transition-state theory on rev-vdW-DF2//r²SCAN+rVV10 predicts that tricarbonyl(trimethylenemethane)ruthenium adsorbed on a full inhibitor layer of 3-hexyne (bound by hexyne → C6H9* + ½ H2; 3.2 per nm²), less one molecule per cell, on pristine Ru(0001) (lateral cell area 1.57 nm², under 10 Pa of gas) (remark: not checked against measurements; with estimated vibrations) has a log10(θ) at adsorption-desorption equilibrium for the intact molecule, 250 °C, reactions ignored of -10.7.